First-principles data

Compound & Space group & Case & Method & Remark & Result \\
\hline
AgIn & P6/mmm & - & HSE06 & - & density of states within about 0.2 eV of the Fermi level 0.326 states/eV per atom \\
BiLu$_{2}$O$_{2}$ & - & slab cut parallel to the (101) plane, about 7 Å thick (on the ordered crystal's own axes), with La for the outermost Lu & N12 & - & density of states within about 0.2 eV of the Fermi level 0.272 states/eV per atom \\
AuZr$_{8}$ & I4/mmm & (100) surface plane, 9.5 Å film & r2SCAN+SOC & - & density of states within about 0.2 eV of the Fermi level 1.221 states/eV per atom \\
Al$_{3}$CuNiCo & P4mm & (110) surface plane, 4.1 Å film & r2SCAN & - & density of states within about 0.2 eV of the Fermi level 0.462 states/eV per atom; spin polarisation near the Fermi level -11.50 %; largest spin moment on one atom 1.274 μB \\
AlMoSb & I4mm & (100) surface plane, 3.4 Å film & r2SCAN & - & density of states within about 0.2 eV of the Fermi level 0.676 states/eV per atom \\
Mo$_{4}$Nb$_{5}$ & I4/mmm & (110) surface plane, 13.6 Å film & PBEsol & - & density of states within about 0.2 eV of the Fermi level 0.831 states/eV per atom \\
GaAgPd$_{2}$ & - & slab cut parallel to the (110) plane, about 8 Å thick & BEEF-vdW & - & density of states within about 0.2 eV of the Fermi level 0.308 states/eV per atom \\
NiCo$_{3}$Ru$_{2}$ & P3m1 & (11$\bar{2}$0) surface plane, 3.9 Å film & r2SCAN & - & density of states within about 0.2 eV of the Fermi level 1.000 states/eV per atom; spin polarisation near the Fermi level -34.35 %; largest spin moment on one atom 2.083 μB \\
Hf2Rh2Au & P4/mbm & (100) surface, 11.0 Å film & r2SCAN+SOC & doubtful & density of states within about 0.2 eV of the Fermi level 0.501 states/eV per atom \\
Au$_{2}$NiLa$_{2}$ & C2/m & (001) surface plane, 10.5 Å film & vdW-DF3-opt2 & - & density of states within about 0.2 eV of the Fermi level 0.872 states/eV per atom \\
Al$_{8}$Ru & I4/mmm & (101) surface plane, 14.2 Å film & r2SCAN+SOC & - & density of states within about 0.2 eV of the Fermi level 0.406 states/eV per atom \\
InPd$_{4}$Y$_{5}$ & P4/mmm & (110) surface plane, 9.9 Å film & r2SCAN+SOC & doubtful & density of states within about 0.2 eV of the Fermi level 0.668 states/eV per atom \\
CuCo$_{2}$Hf$_{3}$ & P4/mmm & (110) surface plane, 8.9 Å film & v2-sregTM & - & density of states within about 0.2 eV of the Fermi level 0.852 states/eV per atom \\
Rh2In3 & P-3m1 & (0001) surface, 10.9 Å film & TASK & - & density of states within about 0.2 eV of the Fermi level 0.473 states/eV per atom \\
In$_{3}$PtSc$_{4}$ & P4/mmm & (110) surface plane, 9.1 Å film & r2SCAN & doubtful & density of states within about 0.2 eV of the Fermi level 0.559 states/eV per atom \\
Hf2Pd3In & P-3m1 & (10-10) surface, 12.0 Å film & PBEsol & - & density of states within about 0.2 eV of the Fermi level 0.677 states/eV per atom \\
Ag5Al3 & C2/m & (100) surface, 13.9 Å film & PBEsol & - & density of states within about 0.2 eV of the Fermi level 0.291 states/eV per atom \\
SrMgIn3 & I-4m2 & (100) surface, 7.0 Å film & HISS & doubtful & density of states within about 0.2 eV of the Fermi level 0.537 states/eV per atom \\
SnZr$_{4}$C$_{2}$Se & P$\bar{6}$m2 & - & PBEsol & - & density of states within about 0.2 eV of the Fermi level 0.371 states/eV per atom; shear modulus (Hill average) 99.81 GPa; Young's modulus (Hill average) 244.7 GPa; elastic constant C11 261.8 GPa; elastic constant C12 75.17 GPa; elastic constant C13 97.36 GPa \\
FeAl6Si2 & P-62m & (10-10) surface, 11.5 Å film & BEEF-vdW & - & density of states within about 0.2 eV of the Fermi level 0.273 states/eV per atom \\
Co & - & slab cut parallel to the (0001) plane, about 10 Å thick, with Ir for the outermost Co & MS1 & - & density of states within about 0.2 eV of the Fermi level 0.914 states/eV per atom; spin polarisation near the Fermi level -22.14 %; largest spin moment on one atom 1.865 μB \\
NiPt$_{2}$CoFe$_{2}$ & P4mm & (110) surface plane, 5.6 Å film & r2SCAN & - & density of states within about 0.2 eV of the Fermi level 0.780 states/eV per atom; largest spin moment on one atom 3.482 μB \\
B2 TlLa & - & (110) surface plane, 11.1 Å film & r2SCAN+SOC & - & density of states within about 0.2 eV of the Fermi level 0.961 states/eV per atom \\
WTi2VC4 & R3m & (11-20) surface, 7.5 Å film & HSE12s & - & density of states within about 0.2 eV of the Fermi level 0.256 states/eV per atom \\
RuZr$_{5}$ & P4/mmm & - & r2SCAN & - & density of states within about 0.2 eV of the Fermi level 0.975 states/eV per atom \\
Au$_{3}$Sb$_{2}$ & Ibam & (010) surface plane, 11.3 Å film & HSE06 & - & density of states within about 0.2 eV of the Fermi level 0.341 states/eV per atom \\
In$_{3}$Y$_{2}$La & P4/mmm & - & r2SCAN & - & density of states within about 0.2 eV of the Fermi level 0.485 states/eV per atom \\
Nb$_{3}$B$_{4}$ & Immm & (010) surface plane, 6.6 Å film & r2SCAN & - & density of states within about 0.2 eV of the Fermi level 0.575 states/eV per atom \\
CsCo2P2 & I4/mmm & (101) surface, 14.1 Å film & r2SCAN & - & density of states within about 0.2 eV of the Fermi level 0.305 states/eV per atom; spin polarisation near the Fermi level -15.23 %; largest spin moment on one atom 1.043 μB \\
Pu & Fddd & (010) surface plane, 6.9 Å film & optB86b-vdW & - & density of states within about 0.2 eV of the Fermi level 3.100 states/eV per atom \\
CoMo$_{2}$B$_{2}$ & - & slab cut parallel to the (100) plane, about 11 Å thick, with Fe for the outermost Co & PBEsol & - & density of states within about 0.2 eV of the Fermi level 0.652 states/eV per atom; spin polarisation near the Fermi level -6.59 %; largest spin moment on one atom 2.294 μB \\
SnTi$_{4}$C$_{2}$P & P$\bar{6}$m2 & (11$\bar{2}$0) surface plane, 7.9 Å film & BEEF-vdW & - & density of states within about 0.2 eV of the Fermi level 0.483 states/eV per atom \\